| Crystal | Space group | Case | Theory | Result |
|---|---|---|---|---|
| layered α-AlLiO2 | - | uniaxial [0001] strain of -0.5% | DFT (PBEsol) | energy relative to the unstrained cell 0.235 meV/atom; uniaxial stress, positive in tension -1.282 GPa |
| Co12W2TaTi | Amm2 | (001) biaxial strain, ε = +0.75% | PET-OMat-S (machine-learned potential) | energy relative to the unstrained cell 1.939 meV/atom; mean in-plane stress, positive in tension 3.512 GPa |
| TaSe2 | - | ultrathin sheet, under an in-plane biaxial strain of +2% | PET-OMat-S (machine-learned potential) | energy relative to the unstrained cell 11.21 meV/atom; mean in-plane stress, positive in tension 2.376 N/m |
| Si6Ge5C | Cm | [001]–[010] shear strain: +5.4% | SevenNet-0 (machine-learned potential) | energy relative to the unstrained cell 5.213 meV/atom; shear stress 1.581 GPa |
| ordered InP0.2As0.8 | I-4 | uniaxial [100] strain of -3% | DFT (LDA) | energy relative to the unstrained cell 4.308 meV/atom; uniaxial stress, positive in tension -1.614 GPa |
| NbTi5O12 | C2/m | -1.6% biaxial strain in the (001) plane | GFN1-xTB (tight binding) | energy relative to the unstrained cell 4.417 meV/atom; mean in-plane stress, positive in tension -4.785 GPa |
| CuCsCl3 | C2221 | +1% equibiaxial strain in (001), other strain components zero | SevenNet-0 (machine-learned potential) | energy relative to the unstrained cell 0.507 meV/atom; mean in-plane stress, positive in tension 0.272 GPa |
| TaLiO3 | Cmcm | (100) biaxial strain, ε = -3% | optB88-vdW | energy relative to the unstrained cell 17.50 meV/atom; mean in-plane stress, positive in tension -7.038 GPa |
| L10 FeNi | P4/mmm | -3% uniaxial strain along [110], other dimensions held | EAM (force field) | energy relative to the unstrained cell 15.79 meV/atom; uniaxial stress, positive in tension -17.11 GPa |
| ordered MoS1.5Te0.25Se0.25 | - | ultrathin sheet, under an in-plane biaxial strain of +3% | Stillinger-Weber (force field) | energy relative to the unstrained cell 18.61 meV/atom; mean in-plane stress, positive in tension 3.104 N/m |
| Cu8Ni3Co | Pm-3m | (110) biaxial strain, ε = -1.2% | SevenNet-l3i5 (machine-learned potential) | energy relative to the unstrained cell 0.557 meV/atom; mean in-plane stress, positive in tension -0.726 GPa |
| TiO2 | P3221 | +2.4% biaxial strain in the (0001) plane | GFN1-xTB (tight binding) | energy relative to the unstrained cell 3.610 meV/atom; mean in-plane stress, positive in tension 1.415 GPa |
| rutile SnO2 | - | (110) biaxial strain, ε = -1.2% | rigid-ion Morse (force field) | energy relative to the unstrained cell 5.746 meV/atom; mean in-plane stress, positive in tension -6.570 GPa |
| BiSbSe3 | - | ultrathin sheet, under an in-plane biaxial strain of +2.4% | DFT (PBE) | energy relative to the unstrained cell 8.049 meV/atom; mean in-plane stress, positive in tension 1.853 N/m |
| ordered Sc0.8Al0.2N | C2/m | (010) biaxial strain, ε = +1% | PET-OMat-S (machine-learned potential) | energy relative to the unstrained cell 3.002 meV/atom; mean in-plane stress, positive in tension 4.339 GPa |
| wurtzite AlSb | - | +2% equibiaxial strain in (10-10), other strain components zero | DFT (PBE) | energy relative to the unstrained cell 8.571 meV/atom; mean in-plane stress, positive in tension 2.209 GPa |
| Si2CGe | P3m1 | (10-10) biaxial strain, ε = +1% | PET-OMAD-S (machine-learned potential) | energy relative to the unstrained cell 2.100 meV/atom; mean in-plane stress, positive in tension 2.301 GPa |
| C | - | ultrathin sheet, under an in-plane biaxial strain of -0.8% | AM05 | energy relative to the unstrained cell 4.503 meV/atom; mean in-plane stress, positive in tension -3.429 N/m |
| ordered Ga0.25Al0.75N | P3m1 | ε = +1.6% along [0001], all other strain components zero | WC | energy relative to the unstrained cell 3.175 meV/atom; uniaxial stress, positive in tension 5.834 GPa |
| ordered Ga0.75Al0.25As | Pm | (001) biaxial strain, ε = -1% | PET-MAD-S 1.6 (machine-learned potential) | energy relative to the unstrained cell 2.300 meV/atom; mean in-plane stress, positive in tension -1.639 GPa |
| tiemannite (HgSe) | - | (111) biaxial strain, ε = -2.4% | Stillinger-Weber (force field) | energy relative to the unstrained cell 8.995 meV/atom; mean in-plane stress, positive in tension -2.174 GPa |
| GdYTe2 | P-6m2 | +2.4% biaxial strain in the (11-20) plane | SevenNet-l3i5 (machine-learned potential) | energy relative to the unstrained cell 10.42 meV/atom; mean in-plane stress, positive in tension 2.343 GPa |
| InGaZnO4 | R3m | -4.5% uniaxial strain along [0001], other dimensions held | MACE-MPA-0 (machine-learned potential) | energy relative to the unstrained cell 19.10 meV/atom; uniaxial stress, positive in tension -11.47 GPa |
| wurtzite InN | P63mc | -3% biaxial strain in the (10-10) plane, other dimensions held | PET-OMat-S (machine-learned potential) | energy relative to the unstrained cell 26.81 meV/atom; mean in-plane stress, positive in tension -9.420 GPa |